First-principles data

1. Cs3NaPb8O18 (space group R-3m): r2SCAN+rVV10 volume 20.6 Å³ per atom